Crystal; Space group; Case; Method; Remark; Result
LuPtSi; #62; r2SCAN structure, axes b < a < c; LAK + Boltzmann transport with a constant mean free path; "the same calculation in r2SCAN missed its lab check; so anisotropic that a polycrystal's value can lie far from the mean"; "n_H(295 K) from the magnitude of the mean Hall coefficient 2.30 ×10²² cm⁻³; μ_H(295 K) per nm of mean free path 1.58 cm2/V·s"
bare CoSi2(111), ending in a Si-Co-Si trilayer; -; N atom (bonded to H, and to 3 Si of the surface) of intact adsorbed NH, coverage 0.91 per nm²; RPBE ΔSCF on r2SCAN+rVV10 geometries; "its lab check passed, but had no case like this; a bond of the surface opens"; N 1s XPS peak position on a Fermi-referenced binding-energy scale calibrated with one measured line 398.16 eV
Si(100)-(2×1), with one OH and one H on each dimer, and every OH on the same side of the row; -; "O atom (in CH4O2S, which has no bond to the surface; bonded to H and S; donating an H bond to O) of reacted MeSO3H (split into CH4O2S (with no bond to the surface) and O (on Si)), coverage 0.85 per nm²"; HSE06 ΔSCF on r2SCAN+rVV10 geometries; "its lab check passed, but had no case like this; other products may be lower"; O 1s BE (vs. E_vac of the adsorbate-free surface, one-point calibration to experiment) 537.13 eV
amorphous In-Ga-Zn oxide (In:Ga:Zn = 1:1:2); -; "O atom (bonded to 1 In, 1 Ga and 1 Zn; 2.42 Å from the defect) at an O vacancy (charge +2; the missing O was bonded to 1 In, 1 Ga and 2 Zn; nearest metals Zn at 2.4 Å, In at 2.5 Å, Zn at 2.7 Å, Zn at 2.9 Å and Ga at 3.0 Å)"; HSE06 on r2SCAN geometries; "such values missed their lab check; a learned potential made the glass; includes a lasting rearrangement of the glass"; NQCC C_Q for ¹⁷O 5.19 MHz
a single Ru adatom at an A step (with a square microfacet), with Sb in every third site of its edge, of Ru(0001); -; -; transition-state theory on RPBE with PBEsol's prefactor; "the same calculation in r2SCAN+rVV10 missed its lab check on barriers; the adatom is metastable, as it's lower once it enters or rearranges the surface; functionals disagree on its spin; the added element's arrangement is assumed"; "k_terrace per path for hopping (T = 25 °C) 7.6 s⁻¹; k_terrace per path for hopping (T = 100 °C) 1700 s⁻¹; k_terrace per path for hopping (T = 250 °C) 760000 s⁻¹; k_terrace per path for hopping (T = 400 °C) 2.3e+07 s⁻¹"
gas-phase bond fission of GeI3 yielding GeI2 + I; -; -; r2SCAN-D4//ωB97X-D3(BJ); not checked against measurements; bond dissociation energy at 0 K 1.23 eV
B1 MgO; -; Se_O; DD-RSH-CAM; -; free-to-bound emission linewidth at 300 K (electron capture in charge state +1) 0.72 eV
hydroxylated m-ZrO2(-111) surface (4.5 bridging OH/nm²); -; "reaction O-H* + Ru(tmm)(CO)3 → O-Ru(CO)3(tmm·H)* (Ru(tmm)(CO)3 = tricarbonyl(trimethylenemethane)ruthenium) at a full inhibitor layer of acetylacetone (enol) (bound by Hacac + OH* → C5H7O2* + H2O; 3.0 per nm²), less one molecule per cell,, 1.33 nm² cell, gas at 10 Pa"; transition-state theory on r2SCAN+rVV10; "not checked against measurements; the product can fall back, so it assumes a further step that takes 1 s; the reference layer relaxed to a lower form; with estimated vibrations"; "log10(net TOF / s⁻¹) at 150 °C, without competing reactions -15.6; log10(net TOF / s⁻¹) at 250 °C, without competing reactions -15.2; log10(net TOF / s⁻¹) at 350 °C, without competing reactions -14.9"
LaSn2; #65; r2SCAN structure, axes a < c < b; PBEsol + Boltzmann transport with a constant mean free path; the same calculation in r2SCAN missed its lab check; "ordinary R_H (B ∥ a, B → 0, 295 K) 7.56 ×10⁻¹⁰ m³/C; ordinary low-field Hall coefficient R_H for B ∥ b at 295 K (negative for electrons) -3.25 ×10⁻¹⁰ m³/C; ordinary Hall resistivity per unit field ρ_H/B at 295 K for weak B along c (negative for electron-like conduction) 1.69 ×10⁻¹⁰ m³/C; direction-averaged initial slope dρ_H/dB of the ordinary Hall resistivity at 295 K (negative if electron-like) 2.00 ×10⁻¹⁰ m³/C"
Cu; #225; diffusion of the Ga_Cu-Va_Cu complex, path: the lowest for long-range travel; r²SCAN; -; E_m 0.82 eV
dissociative electron ionisation of an isolated GeF4(NH3) molecule into GeF4⁺, neutral NH3 and 2 outgoing electrons; -; -; B2GP-PLYP-D3(BJ)//ωB97X-D3(BJ); not checked against measurements; thermodynamic energy threshold E_thr at 0 K 15.63 eV
a Si dangling bond (backed by three O) with P in place of the Si near the interface of SiO2 on the polar faces of 4H-SiC; -; 4.6 Å into the amorphous SiO2 from interface 1, the Si face, (0001), of 4H-SiC against SiO2; HISS; "one site in one model; not checked against measurements"; passivation reaction energy (negative if exothermic) exchanging atoms with black P and Si (Fermi level at mid-gap of 4H-SiC) 1.14 eV